Computed values

PBEsol run on Sc solutes at the symmetric Σ3 (111)[1-10] tilt boundary in bcc Mo, 1.45 solute atoms per nm² (remark: the same calculation in r2SCAN missed its lab check) finished: segregation energy from its most stable site in bulk Mo (negative if bound) (most stable site) = -0.31 eV